Simulation summary

r²SCAN gives glassy Te40As37Se23 (remark: a learned potential made the glass) a static relative permittivity εr of 20.2. r²SCAN with HSE06's shift gives glassy S31Ge28As27Te14 (remark: a learned potential made the glass; this method failed a lab check: Tauc gap, between like materials) a computed Tauc band gap of 1.09 eV. r²SCAN predicts that glassy ZrO2-HfO2-La2O3-SiO2 (molar ratio 59.9:24.6:7:8.6) (remark: a learned potential made the glass) has a static relative permittivity εr of 22.4. r²SCAN predicts that amorphous Hf30Sr30Ta24Nb16 oxide (remark: a learned potential made the glass) has a static relative permittivity εr of 15.8.